Calculated properties

the reaction TiCpCl3* + Si* → TiCpCl2* + SiCl* on Si-terminated C54-TiSi2(111) was studied in rev-vdW-DF2 (remark: the surface itself rearranges; the barrier may be too low, as DFT didn't follow the whole path; DFT didn't follow the whole path; the saddle is mainly another motion than the bond's breaking), where its titanium-chlorine distance in the activated complex (bond being broken) equals 2.64 angstrom, its Cl-Si separation at the saddle point for the nascent bond equals 2.26 angstrom, its magnitude of the imaginary frequency at the transition state in the rigid-slab approximation equals 41 cm-1, its q_Bader(ads) at the TS equals -0.91 e and its change in forward activation energy on including zero-point energy equals -0.01 eV.